When tetragonal BaAuGa2Ge (No. 107) is calculated with r²SCAN, the imaginary dielectric function ε_2 (interband only) at 3 eV is 17 and the imaginary dielectric function ε_2 (interband only) at 5 eV is 5.7.

When rhombohedral CeZr2N4 (No. 166) is calculated with r²SCAN, the mean Bader atomic volume of cerium is 15.9 Å3, the mean Bader atomic volume of zirconium is 11.2 Å3 and the mean Bader atomic volume of nitrogen is 13.5 Å3.

When LiPtAl2 (Fm-3m) is calculated with r²SCAN, the Fermi-level density of states is 0.23 per eV per atom.

We ran r²SCAN on orthorhombic AgAu3Si (No. 38) and found that its minimum Au–Si interatomic distance is 2.37 Å and its minimum Ag–Au interatomic distance is 2.86 Å.

When C4H12N2NiO6S2 (P21/c) is calculated with r2SCAN+rVV10, the G is 14.2 GPa, the Young's modulus is 35.5 GPa, the Poisson's ratio is 0.25, the mass density is 2.19 g/cm^3, the K is 22.2 GPa and the A_U is 1.2.

When triclinic C6H18Cl2N2O2 (No. 2) is calculated with r2SCAN+rVV10, the hole effective mass at 16° from [101] is 6.8 m_e and the hole effective mass at 9° from [10−1] is 23 m_e.

When tetragonal Ta5Mn (No. 123) is calculated with r²SCAN, the width of the hyperbolic region is 0.00 eV and the ⟨ε_2^inter⟩ (800–2500 nm) is 32.

When hexagonal Zr4AlC2S (No. 187) is calculated with r²SCAN, the S 3p orbital occupancy per atom is 4.6 and the centre of gravity of the occupied S 3p states with respect to the Fermi energy is -5.05 eV.

We ran r²SCAN on CuNiCoS4 (Imma) and found that its mean Bader atomic volume of copper is 13.3 Å3, its mean Bader atomic volume of nickel is 9.2 Å3, its mean Bader atomic volume of cobalt is 8.9 Å3 and its mean Bader atomic volume of sulfur is 18.8 Å3.

We ran r²SCAN on Ca7Sn3N2 (Cmmm) and found that its atomic volume is 24.0 Å3/atom.

When monoclinic Cs2(H3PO4)(SeO4) (No. 14) is calculated with r²SCAN, the conduction-band effective mass along b is 0.62 m_e, the m_e* (8° from [001]) is 0.69 m_e and the m_e* (8° from a*) is 0.86 m_e.

When tetragonal Tl5LaBr8 (No. 82) is calculated with r2SCAN+rVV10, the hull distance is 16 meV atom⁻¹, the E_coh is 3.33 eV/atom, the mass density is 6.63 g/cm^3 and the formation enthalpy with spin-orbit coupling is -1.276 eV/atom.

We ran r2SCAN+U on rhombohedral La2ZnNiO6 (No. 148) and found that its hole effective mass in the ab plane is 1.4 m_e and its m_h* along c is 1.1 m_e.

We ran r²SCAN on orthorhombic MgAu8In2 (No. 71) and found that its 11 component of the elastic stiffness tensor in Voigt notation is 127 GPa, its 12 component of the elastic stiffness tensor in Voigt notation is 113 GPa, its 13 component of the elastic stiffness tensor in Voigt notation is 102 GPa, its 22 component of the elastic stiffness tensor in Voigt notation is 135 GPa, its 23 component of the elastic stiffness tensor in Voigt notation is 110 GPa and its 33 component of the elastic stiffness tensor in Voigt notation is 135 GPa.

When orthorhombic Nd2Ni2Al (No. 71) is calculated with r²SCAN, the magnitude of C_Q(Al) is 5.70 MHz and the highest ν_NQR(Al) is 1.59 MHz.

We ran r²SCAN on cubic Ba2GdAmO6 (No. 225) and found that its energy separation to the next valence band of the same spin is 0.07 eV.